{"compound": "Y4NiSe2S", "space_group": "P2/m, No. 10", "method": "DFT (r2SCAN)", "log-log slope of magnetic moment versus volume": 2.69, "K [GPa]": 75.1}
{"compound": "Ta2BAs", "space_group": "P63/mmc, No. 194", "method": "DFT (r2SCAN)", "⟨ε_2^inter⟩ (800–2500 nm)": 36}
{"compound": "Y8As4PS3", "space_group": "R-3m", "method": "DFT (r2SCAN)", "PDOS(E_F) of yttrium 4d orbitals per eV per atom of Y": 0.46, "PDOS(E_F) of arsenic 4s orbitals per eV per atom of As": 0.003, "PDOS(E_F) of arsenic 4p orbitals per eV per atom of As": 0.083, "PDOS(E_F) of phosphorus 3p orbitals per eV per atom of P": 0.073, "PDOS(E_F) of sulfur 3p orbitals per eV per atom of S": 0.061}
{"compound": "C12H10Cl2N4Zn", "space_group": "C2/c, No. 15", "method": "r2SCAN+rVV10", "ratio of bulk modulus to shear modulus": 4.35, "longitudinal acoustic velocity [km/s]": 3.75, "transverse speed of sound [km/s]": 1.57, "Debye sound velocity v_D [km/s]": 1.78, "Debye characteristic temperature [K]": 236, "theoretical minimum κ_L [W m⁻¹ K⁻¹]": 0.76}